## α-Al2O3 (space group R-3c), La on Al's site next to Zn on Al's site, charge -1, atom: Al with 6 O at 1.84 to 1.98 Å, 2.8 Å from the defect
HSE06 ΔSCF on r2SCAN geometries results
remark: such values missed their lab check, which had only other elements
Al 2p core-level binding energy shift from the defect-free crystal: -0.66 eV

## amorphous Al2O3 on an amorphous In3GaZn2O8 substrate, Al atom (bonded to 5 O at 1.74 to 2.06 Å; 3.5 Å from the defect's centre; 2.1 Å into the amorphous Al2O3 from the interface) at an O vacancy with added S (charge +4; 1.3 Å into the amorphous In3GaZn2O8 from the interface) in a stack
HSE06 ΔSCF results
remark: atoms' shifts narrowly missed their lab check; one small model of the interface; includes a wider rearrangement of the stack; atoms move off their sites; the passivant doesn't stay bonded at the defect; the frozen core made Al's shifts 12% off in test molecules
ΔBE(Al 2p) vs. the interior mean of defect-free amorphous Al2O3: 1.80 eV

## rhombohedral lanthanum aluminium oxide, Zn dopant on an Al site, charge -1, atom: Al with 6 O at 1.83 to 1.92 Å, 3.8 Å from the defect
r2SCAN ΔSCF results
remark: such values missed their lab check, which had only other elements
Al 2p core-level binding energy shift from the defect-free crystal: -0.28 eV
initial-state term of ΔEB(Al 2p) (defective minus perfect crystal): -0.25 eV
screening contribution to the Al 2p binding-energy shift with respect to the pristine crystal: -0.03 eV

## wurtzite GaN (space group P63mc), Al on Ga's site next to interstitial Li, charge +1, atom: Al with 4 N at 1.89 to 1.92 Å, part of the defect
HSE06 ΔSCF on r2SCAN geometries results
remark: such values missed their lab check, which had only other elements
Al 2p core-level binding energy shift relative to substitutional Al on the Ga site in charge state 0: 0.45 eV